{"compound": "NiPt2Si2Sr", "space_group": "Cmmm", "method": "DFT-r2SCAN", "largest atomic moment [μB]": 0.14, "magnetisation [T]": 0.02, "size of the spin polarisation at Fermi level [%]": 16, "lead of parallel spins over the best other order [meV per magnetic atom]": 0.7}